Calculated properties

* rhombohedral Rh3Te8 (space group R-3, No. 148), phosphorus atom occupying a tellurium lattice site (4-fold site), 1 in every 24 substituted: PET-OMat-S (machine-learned potential) substitutional energy 0.23 eV
* hexagonal CoGeMn (space group P63/mmc, No. 194), rhodium atom occupying a cobalt lattice site, 1 in every 12 substituted: PBEsol substitutional energy -0.11 eV
* D022 Al3V, titanium atom occupying an aluminum lattice site (site 2 of 2), 1 in every 27 substituted: PBEsol substitutional energy 0.71 eV
* monoclinic Gd2O7Si2 (space group C2/m, No. 12), indium atom occupying a silicon lattice site, 1 in every 6 substituted: r2SCAN substitutional energy 7.63 eV
* orthorhombic AsLiRb2 (space group Cmcm, No. 63), cadmium atom occupying a lithium lattice site, 1 in every 8 substituted: r2SCAN (remark: doubtful) substitutional energy 0.93 eV
* monoclinic Cs2F4O2Te (space group C2/m, No. 12), nitrogen atom occupying an oxygen lattice site, 1 in every 8 substituted: r2SCAN substitutional energy 4.83 eV
* tetragonal Ba3O5Si (space group I4/mcm, No. 140), rhodium atom occupying a silicon lattice site, 1 in every 4 substituted: MACE-MPA-0 (machine-learned potential) substitutional energy 8.82 eV
* SbAs3Te6 (space group P21/m), P substituting for As (site 1 of 3), 1 in 12: r²SCAN+D3(BJ) substitutional energy 0.42 eV
* In2AlAs3 (space group Pm), Fe substituting for Al (site 1 of 2), 1 in 4: r2SCAN substitutional energy 1.98 eV
* monoclinic NTi6 (space group C2/m, No. 12), tungsten atom occupying a titanium lattice site, 1 in every 24 substituted: r²SCAN+SOC (remark: doubtful: it includes the strain energy of another functional's geometry) substitutional energy 0.82 eV
* orthorhombic C3N5Nb8 (space group Amm2, No. 38), chlorine atom occupying a carbon lattice site (site 2 of 3), 1 in every 6 substituted: PBEsol substitutional energy 0.61 eV
* Ba2PtCu (space group R3m), Zr substituting for Ba (site 1 of 2), 1 in 14: vdW-DF3-opt1 (remark: doubtful: it includes the strain energy of another functional's geometry) substitutional energy 1.12 eV
* orthorhombic HgMgSe2 (space group Pmn21, No. 31), iodine atom occupying a selenium lattice site (next to 1 Hg and 3 Mg), 1 in every 16 substituted: BLYP (remark: doubtful: it includes the strain energy of another functional's geometry) substitutional energy 0.56 eV
* cubic AlPd (space group P213, No. 198), silicon atom occupying an aluminum lattice site, 1 in every 16 substituted: PET-MAD-S 1.6 (machine-learned potential) substitutional energy 0.65 eV
* monoclinic HfIn2Se3 (space group P21/m, No. 11), lead atom occupying an indium lattice site (6-fold site), 1 in every 8 substituted: SOGGA11 (remark: doubtful: it includes the strain energy of another functional's geometry) substitutional energy 0.13 eV
* A15 AuTa3, cobalt atom occupying a gold lattice site, 1 in every 8 substituted: PBEsol substitutional energy -0.11 eV
* tetragonal CaF8HfLi2 (space group I-4, No. 82), chlorine atom occupying a fluorine lattice site (next to 1 Hf and 1 Li), 1 in every 32 substituted: SevenNet-0 (machine-learned potential) substitutional energy 2.91 eV
* rhombohedral CrCsSe2 (space group R-3m, No. 166), antimony atom occupying a selenium lattice site, 1 in every 14 substituted: r2SCAN substitutional energy 2.54 eV
* MoSe8Ti2Zr, antimony atom occupying a selenium lattice site (next to 1 Mo and 2 Ti) in a sheet, 1 in every 16 substituted: LDA (remark: doubtful: it includes the strain energy of another functional's geometry) substitutional energy 1.54 eV
* orthorhombic CoSe2 (space group Pnnm, No. 58), nickel atom occupying a cobalt lattice site, 1 in every 8 substituted: LDA (remark: doubtful: it includes the strain energy of another functional's geometry) substitutional energy 0.33 eV
* rhombohedral H6RhY (space group R-3m, No. 166), hafnium atom occupying an yttrium lattice site, 1 in every 8 substituted: HSE06 (remark: doubtful: it includes the strain energy of another functional's geometry) substitutional energy 3.33 eV
* trigonal In2Mg3Pd4 (space group P-3m1, No. 164), tin atom occupying an indium lattice site, 1 in every 8 substituted: rMS-RPBEl (remark: doubtful: it includes the strain energy of another functional's geometry) substitutional energy -0.19 eV
* cubic CoHfInIr (space group F-43m, No. 216), rhodium atom occupying a cobalt lattice site, 1 in every 8 substituted: r2SCAN substitutional energy -1.13 eV
* trigonal Pd2Sn3Y3 (space group P31m, No. 157), platinum atom occupying a palladium lattice site, 1 in every 6 substituted: r2SCAN substitutional energy -0.64 eV